r2SCAN meta-GGA gives La5FeAg2 in Pbam, #55 an average Bader volume per La atom of 27.9 Å³, an average Bader volume per Fe atom of 27.4 Å³ and an average Bader volume per Ag atom of 34.2 Å³. r2SCAN meta-GGA predicts that AgMnOSe in P4/nmm, #129 has an average Bader volume per Ag atom of 18.4 Å³, an average Bader volume per Mn atom of 11.2 Å³, an average Bader volume per O atom of 14.9 Å³ and an average Bader volume per Se atom of 31.1 Å³. r2SCAN meta-GGA gives Nb2V2W3 in C2/m, #12 an average Bader volume per Nb atom of 14.8 Å³, an average Bader volume per V atom of 11.8 Å³ and an average Bader volume per W atom of 19.0 Å³. r2SCAN+rVV10 predicts that BaSbSe2F in P-1, #2 has an average Bader volume per Ba atom of 24.5 Å³, an average Bader volume per Sb atom of 27.8 Å³, an average Bader volume per Se atom of 34.3 Å³ and an average Bader volume per F atom of 14.4 Å³. r2SCAN meta-GGA predicts that SrRu2Ge2 in Fddd, #70 has an average Bader volume per Sr atom of 19.3 Å³, an average Bader volume per Ru atom of 21.9 Å³ and an average Bader volume per Ge atom of 19.7 Å³. r2SCAN meta-GGA gives Y3Ag4Zn4 in Immm an average Bader volume per Y atom of 16.7 Å³, an average Bader volume per Ag atom of 23.3 Å³ and an average Bader volume per Zn atom of 19.8 Å³. r2SCAN meta-GGA predicts that Zr5S8 in R-3m, #166 has an average Bader volume per Zr atom of 13.0 Å³ and an average Bader volume per S atom of 26.3 Å³. r2SCAN meta-GGA gives NaVF6 in C2/m, #12 an average Bader volume per Na atom of 8.2 Å³, an average Bader volume per V atom of 5.7 Å³ and an average Bader volume per F atom of 16.3 Å³. r2SCAN meta-GGA gives Zr2TaAg in Pmmm an average Bader volume per Zr atom of 16.8 Å³, an average Bader volume per Ta atom of 24.1 Å³ and an average Bader volume per Ag atom of 24.0 Å³. r2SCAN+rVV10 predicts that K3YSb2Te6 in C2/m has an average Bader volume per K atom of 22.6 Å³, an average Bader volume per Y atom of 16.8 Å³, an average Bader volume per Sb atom of 25.1 Å³ and an average Bader volume per Te atom of 47.8 Å³. r2SCAN meta-GGA gives Ni15IrZn4 in P4/mmm, #123 an average Bader volume per Ni atom of 11.0 Å³, an average Bader volume per Ir atom of 15.8 Å³ and an average Bader volume per Zn atom of 10.5 Å³. r2SCAN+U predicts that Na2Cu2Si4O11·2H2O in P-1, #2 has an average Bader volume per Na atom of 8.3 Å³, an average Bader volume per Cu atom of 9.9 Å³, an average Bader volume per H atom of 2.5 Å³, an average Bader volume per Si atom of 2.8 Å³ and an average Bader volume per O atom of 16.1 Å³. r2SCAN+rVV10 gives Cs4Hg3Br10 in I4/mmm, #139 an average Bader volume per Cs atom of 39.5 Å³, an average Bader volume per Hg atom of 20.5 Å³ and an average Bader volume per Br atom of 37.7 Å³. r2SCAN meta-GGA gives Bi6O5F8 in P1, #1 an average Bader volume per Bi atom of 17.6 Å³, an average Bader volume per O atom of 13.7 Å³ and an average Bader volume per F atom of 13.6 Å³. r2SCAN+rVV10 gives BaCaPBr in R3m, #160 an average Bader volume per Ba atom of 28.8 Å³, an average Bader volume per Ca atom of 15.2 Å³, an average Bader volume per P atom of 40.6 Å³ and an average Bader volume per Br atom of 41.6 Å³. r2SCAN meta-GGA predicts that Pd6PtGa2 in Fmmm, #69 has an average Bader volume per Pd atom of 15.7 Å³, an average Bader volume per Pt atom of 16.9 Å³ and an average Bader volume per Ga atom of 11.1 Å³. r2SCAN meta-GGA gives RbK2AgF4 in Cmcm, #63 an average Bader volume per Rb atom of 26.5 Å³, an average Bader volume per K atom of 19.3 Å³, an average Bader volume per Ag atom of 20.6 Å³ and an average Bader volume per F atom of 17.7 Å³. r2SCAN+U+rVV10 predicts that Co4(C2O4)(PO4)2·2H2O in P21/c, #14 has an average Bader volume per Co atom of 9.7 Å³, an average Bader volume per H atom of 1.6 Å³, an average Bader volume per C atom of 4.1 Å³, an average Bader volume per P atom of 2.8 Å³ and an average Bader volume per O atom of 14.1 Å³. r2SCAN meta-GGA gives Ca8Pd2Sb in C2/m, #12 an average Bader volume per Ca atom of 19.7 Å³, an average Bader volume per Pd atom of 60.5 Å³ and an average Bader volume per Sb atom of 64.9 Å³. r2SCAN meta-GGA predicts that CsSr4(BO3)3 in Ama2, #40 has an average Bader volume per Cs atom of 28.4 Å³, an average Bader volume per Sr atom of 16.1 Å³, an average Bader volume per B atom of 1.6 Å³ and an average Bader volume per O atom of 15.4 Å³. r2SCAN meta-GGA predicts that Ca5MgCu in P4/mmm, #123 has an average Bader volume per Ca atom of 21.1 Å³, an average Bader volume per Mg atom of 70.2 Å³ and an average Bader volume per Cu atom of 59.0 Å³. r2SCAN+rVV10 gives Ca4Bi3 in I-43d, #220 an average Bader volume per Ca atom of 15.8 Å³ and an average Bader volume per Bi atom of 52.5 Å³. r2SCAN meta-GGA predicts that Sc3Mg2Pd2 in C2/m has an average Bader volume per Sc atom of 15.3 Å³, an average Bader volume per Mg atom of 12.5 Å³ and an average Bader volume per Pd atom of 37.1 Å³. r2SCAN meta-GGA gives ScTi5Ga3 in P63/mcm an average Bader volume per Sc atom of 11.8 Å³, an average Bader volume per Ti atom of 13.4 Å³ and an average Bader volume per Ga atom of 24.0 Å³.